Q: What does HSE06 hybrid DFT give for N on O's site next to a vacancy of O in bixbyite In2O3 (Ia-3) (remark: the host may rearrange around N_O–v_O(+6); N_O–v_O(+6) may not be converged)?
A: The metastable transition level above valence band (+6/+5) is 0.61 eV and the metastable transition level below conduction band (+6/+5) is 1.99 eV.

Q: What does r2SCAN meta-GGA give for Na on Zn's site next to a vacancy of Zn in wurtzite ZnO (P63mc)?
A: The metastable transition level above valence band (-1/-2) is 0.55 eV.

Q: What does HSE06 hybrid DFT give for a Hf substitutional on Al neighboring a C substitutional on Al in corundum (Al2O3)?
A: The metastable transition level above valence band (+2/+1) is 4.35 eV and the metastable transition level below conduction band (+2/+1) is 3.75 eV.

Q: What does HSE06 hybrid DFT give for a S substitutional on O neighboring a Be substitutional on Ga in monoclinic Ga2O3?
A: The metastable transition level above valence band (0/-1) is 1.95 eV and the metastable transition level below conduction band (0/-1) is 2.23 eV.